First-principles data

P42/nmc-phase HfO2(100) slab between two Si-terminated CoSi2(001) contacts held at the same potential, 8 cation planes thick, clamped to the polar phase's lattice, pseudocubic indices, fourfold axis in the plane along the polar phase's long axis, fluorite-type CoSi2 strained to fit the film, abrupt single-domain model | RPBE on r2SCAN+rVV10 geometries (remark: not checked against measurements; the electrode is strained by up to 5.6%; the film's middle turned polar) | energy relative to the same capacitor with a polar film 0 meV per formula unit
(100)-oriented t-ZrO2 (P42/nmc) between two tungsten (110) electrodes shorted together, 8 cation planes thick, clamped to the polar phase's lattice, pseudocubic indices, fourfold axis in the plane along the polar phase's long axis, bcc W strained to fit the film, abrupt single-domain model | RPBE on r2SCAN+rVV10 geometries (remark: not checked against measurements) | energy relative to the same capacitor with a polar film 66 meV per formula unit | part of the energy relative to the polar capacitor that comes from the two interfaces and the field 0.22 J/m²